Crystal, System, Method, Volume [Å³/atom]
2H-SiGe, -2.4% (11-20) biaxial strain, Tersoff (force field), 20.5